Computed values

WPt₅ [P6̄2m] (pressurized to 4.5 GPa) was studied in HSE06, where its N(E) within ~0.2 eV of EF equals 0.787 states/eV per atom.
MgZnO₂ [Cmmm] (pressurized to 3 GPa) was studied in PBEsol (remark: doubtful: the pseudopotential, basis or grid may have caused an error), where its softest optical mode frequency at q = 0 (negative if unstable) equals 59.24 cm^-1.
Within vdW-DF3-opt2, AgCd₂GaSe₂S₂ [Fmm2] is found to have a heat of formation of -0.58 eV per atom.
Within LAK, NaLaRuH₆ [F4̄3m] is found to have a heat of formation of -0.64 eV per atom.
In experiments on MgCd3 (P63/mmc), the bulk modulus is 40.1 GPa (Voigt average from measured stiffnesses). MgCd₃ [Pm3̄m] was studied in r2SCAN, where its bulk modulus K equals 56 GPa.
BSe (boron monoselenide) [P3̄m1] (lattice fixed to that of BS) was studied in PBEsol+D3(BJ), where its calculated bandgap energy equals 1.66 eV.
SbB₃P₂As₂ [P3m1] was studied in GFN1-xTB (tight binding), where its N(E) within ~0.2 eV of EF equals 0.161 states/eV per atom, its isotropic shear modulus μ (Hill approximation) equals 70.30 GPa, its E_Hill equals 179.3 GPa, its c11 equals 272.1 GPa, its c12 equals 111.3 GPa and its c13 equals 30.06 GPa.
Na₄Au₂PSb [Amm2] was studied in PBEsol, where its heat of formation equals -0.43 eV per atom.
Within PET-OMat-S (machine-learned potential), Co₂Ni₄AlGe₅ [I4/mmm] is found to have a bulk modulus K of 133 GPa.
Within HSE06, Ca2BiSbO6 [R-3] (at 2 GPa) is found to have a calculated bandgap energy of 3.82 eV.
Within PBEsol, ScAuF6 [R-3] (remark: doubtful) is found to have a crystallographic density Dx of 4.895 g/cc, a unit-cell parameter a of 5.406 Å and a cell parameter along the c axis of 14.31 Å.
In₄N₂PAs [I4̄] was studied in r2SCAN (remark: without LO-TO splitting), where its highest Γ-point phonon frequency equals 510 cm^-1.
Within HSE06, GaAl₃As₃Sb [P3m1] ((0001) biaxial strain, ε = +1.2%) is found to have a volume of 24.9 A^3/atom.
Within PBEsol, La2CuZn [Pmm2] is found to have a bulk modulus K of 48 GPa.
Within r2SCAN, PtAg [R3̄m] (lattice fixed to that of PtPd) (remark: without LO-TO splitting) is found to have a highest Γ-point phonon frequency of 227 cm^-1.
Within SCAN+rVV10, CdPbS₂ [P4/mmm] is found to have a N(E) within ~0.4 eV of EF of 0.114 states/eV per atom and an energy relative to the composition-weighted average of PbS and CdS in their Fm3̄m forms of 77.72 meV/atom.
Within PBEsol+DMFT, CoAsS (cobalt arsenide sulfide) [Pmn2₁] is found to have a largest persistent d-electron local moment in the paramagnet of 0.031 μB and a largest unscreened (instantaneous) d-shell local moment of 1.322 μB.
TiSiO₄ (titanium orthosilicate) [Pnc2] was studied in SevenNet-0+D3(BJ) (machine-learned potential) (remark: without LO-TO splitting), where its highest Γ-point phonon frequency equals 850 cm^-1.
Within r2SCAN, θ-aluminum(III) oxide is found to have a min. Al–1NN distance of 1.754 Å and a longest Al bond length in the first coordination shell of 1.999 Å.
Within PBEsol, Na₂AlGaS₄ [I4̄2m] is found to have a CBM effective mass of 0.25 m0.
Within r2SCAN, YMgNS [R-3m] is found to have a calculated direct gap Eg,dir of 2.671 eV.
ZnGa₂SnN₄ [Pmm2] was studied in PET-OMAD-S (machine-learned potential), where its volume equals 12.4 A^3/atom.
Within DD-r2SCANH+SOC, BaV2O6 [C2/m] is found to have a calculated direct gap Eg,dir of 5.921 eV.
ZrMo₂Te₆ [P3̄1m] was studied in rVV10, where its crystallographic density Dx equals 6.939 g/cc, its ⟨dNN⟩ equals 2.816 Å, its unit-cell parameter a equals 6.438 Å, its cell parameter along the c axis equals 6.991 Å and its average nearest-neighbor distance at the 6-coordinate Mo site equals 2.808 Å.
In experiments on unstrained Cu2CdSnSe4 (stannite, I-42m), a = 5.814, c = 11.47 Å (300 K). In experiments on unstrained Cu2CdSnSe4 (tetragonal, I-42m), the density is 5.78 g/cm³ (calculated from X-ray cell). Within r2SCAN, stannite copper cadmium tin selenide [I4̄2m] (+1.5% [001] uniaxial strain) is found to have a unit-cell parameter a of 5.818 Å, a cell parameter along the c axis of 11.64 Å, a crystallographic density Dx of 5.681 g/cc, a ⟨dNN⟩ of 2.474 Å, a min. Cd–1NN distance of 2.661 Å and a longest Cd bond length in the first coordination shell of 2.661 Å.
BaAsH [R3m] was studied in r2SCAN-L, where its volume equals 26.0 A^3/atom.
Within r2SCAN+rVV10, antiperovskite Ca₃NBi [Pm3̄m] is found to have a calculated bandgap energy of 0.70 eV.
In3AlAs2Sb2 [P3m1] was studied in r2SCAN, where its softest optical mode frequency at q = 0 (negative if unstable) equals 28.74 cm^-1.
Within HSE06, HgZn₄Te₄S [I4̄] is found to have a calculated direct gap Eg,dir of 1.732 eV.
RbBiIn₂I₆ [R3] was studied in r2SCAN (remark: without LO-TO splitting), where its highest Γ-point phonon frequency equals 106 cm^-1.
Cd₂Hg₂SeTe₃ [Pmm2] was studied in Stillinger-Weber (force field) (remark: without LO-TO splitting), where its highest Γ-point phonon frequency equals 228 cm^-1.
Ti₄ZrMo₃C₄ [R3m] was studied in PET-MAD-S 1.6 (machine-learned potential) (remark: doubtful: the cell is unstable against strain in DFT), where its c44 equals 69.75 GPa, its Poisson's ratio νH in the Hill approximation equals 0.326, its isotropic aggregate VP equals 6.450 km/s, its S-wave velocity of the polycrystalline material equals 3.280 km/s and its elastic-constant Debye temperature TD equals 463.1 K.